When a Pca2_1 Hf₀.₅Zr₀.₅O₂ (011) slab in vacuum (4 cation layers) (polar axis c, Hf and Zr in alternate planes, with 3 H2O taken up on each face and 1 × (H⁺ taken off on the positive face and H⁺ added on the negative face) per 37 Å² cell) is calculated with HSE06 on r2SCAN+rVV10 geometries (remark: not checked against measurements; the bare film is only metastable; some molecules are loosely bound and turn easily; sensitive to the arrangement of H), the ionization energy shift with respect to the bare film (referenced to the bulk band edge, average of both faces) is 0.29 eV.
We ran HSE06 on r2SCAN+rVV10 geometries on a free-standing (001) slab of tetragonal (P42/nmc) ZrO₂ with 4 cation layers (indexed on a 3.6 × 3.6 × 5.2 Å cell, with 2 H2O taken up on each face per 26 Å² cell) (remark: not checked against measurements; it may have no barrier to the lower form; sensitive to the arrangement of H; only metastable) and found that its ionization energy shift with respect to the bare film (referenced to the bulk band edge, average of both faces) is -2.68 eV.